DFT results

| compound | space group | system | theory | formation energy from the elements [eV per atom] | measured |
|---|---|---|---|---|---|
| AlLi4S8SbZn2 | C2 | - | r2SCAN+rVV10 | -1.07 | - |
| YHI2 | P63/mmc | - | r2SCAN+rVV10 | -1.39 | - |
| As6Bi2Pt21 | Fm-3m | nonmagnetic calculation | r2SCAN+rVV10 | -0.02 | - |
| orthorhombic AsCa3N | - | - | r2SCAN+rVV10 | -1.33 | - |
| NaLiNi2Ga3 | R3m | - | r2SCAN meta-GGA | -0.25 | - |
| PbCu16Cd8Si7Te32 | P-42m | - | HSEsol | -0.28 | - |
| KSi2As2 | Immm | - | r2SCAN+rVV10 | -0.37 | - |
| AlIr4Os4Ta3TiZn3 | P-43m | - | r2SCAN meta-GGA | -0.57 | - |
| chalcopyrite CuGaSe2 | I-42d | - | r2SCAN meta-GGA | -0.57 | formation enthalpy = -0.8203 eV/atom |
| Cs2H2SSe | Pm | - | r2SCAN+rVV10 | -0.89 | - |
| VNi3 | P21/m | - | r2SCAN meta-GGA | -0.22 | - |
| AsPd4S7 | P1 | - | r2SCAN meta-GGA | -0.32 | - |
| As2CaIr2 | P3221 | - | r2SCAN meta-GGA | -0.68 | - |
| CrMoO9ScV3 | P-3 | - | HSE06 hybrid DFT | -2.65 | - |
| TiNbB4 | P6/mmm | - | r2SCAN meta-GGA | -0.96 | - |
| LaB7C3N4 | P63/m | - | r2SCAN meta-GGA | -0.85 | - |